| formula | space group | case | theory | remark | atomic p spin population ρ$_{p}$ (PAW sphere) [electrons] |
|---|---|---|---|---|---|
| monoclinic ZrO$_{2}$ | - | substitutional N impurity at the O site complexed with a substitutional Nb impurity at the Zr site, charge +1, spin 1/2, on the O site with 3 Zr at a mean 2.09 Å, about C1 symmetry, nucleus: O with 3 Zr at 2.19 to 2.28 Å and 1 Nb at 2.23 Å, 2.85 Å from the atom with the most spin | HSE06 | this charge is never the stable one | 0.018 |
| MgO | Fm-3m | Al on Mg's site next to Sc on Mg's site, charge +1, spin 1/2, about C2v symmetry, nucleus: O with 5 Mg at 2.03 to 2.12 Å and 1 Sc at 2.20 Å, 2.2 Å from the atom with the most spin, mean of 2 alike | HSE06 | - | 0.013 |
| alpha-Al$_{2}$O$_{3}$ | - | substitutional Ir impurity at the Al site, charge -2, spin 1, about C3 symmetry, nucleus: O with 3 Al at 1.78 to 1.91 Å and 1 Ir at 2.32 Å, 2.32 Å from the atom with the most spin, mean of 3 alike | HSE06 | this charge is never the stable one | 0.053 |
| Hf1 O4 Zr1 | Pc | substitutional C impurity at the O site complexed with a substitutional Mg impurity at the Hf site, polar orthorhombic phase, Hf and Zr in alternate (001) planes, charge +1, spin 1/2, on the O site with 2 Hf and 1 Zr at a mean 2.11 Å, about C1 symmetry, nucleus: O with 2 Zr at 2.10 to 2.30 Å and 2 Hf at 2.13 to 2.20 Å, 2.61 Å from the atom with the most spin | HSE06 | this charge is never the stable one | 0.014 |
| wurtzite AlN | P63mc | Sc on Al's site next to a vacancy of Al, charge 0, spin 3/2, about Cs symmetry, nucleus: N with 3 Al at 1.87 to 1.89 Å, with the most spin, mean of 2 alike | HSE06 | - | 0.483 |
| wurtzite GaN | - | substitutional As impurity at the N site complexed with a substitutional Ca impurity at the Ga site, charge +2, spin 1/2, about C1 symmetry, nucleus: N with 3 Ga at 1.89 to 1.94 Å and 1 Ca at 2.17 Å, 3.13 Å from the atom with the most spin | HSE06 | - | 0.057 |
| Hf1 O2 | Pca2$_{1}$ | substitutional N impurity at the O site complexed with a substitutional Zr impurity at the Hf site, charge 0, spin 1/2, on the O site with 3 Hf at a mean 2.10 Å, about C1 symmetry, nucleus: O with 3 Hf at 2.04 to 2.14 Å, 2.81 Å from the atom with the most spin | HSE06 | the electron may be partly the host's own | 0.019 |
| cubic BN | - | substitutional Ni impurity at the B site, charge -1, spin 1, about Cs symmetry, nucleus: N with 3 B at 1.50 to 1.51 Å and 1 Ni at 1.82 Å, 1.82 Å from the atom with the most spin, mean of 2 alike | HSE06 | - | 0.071 |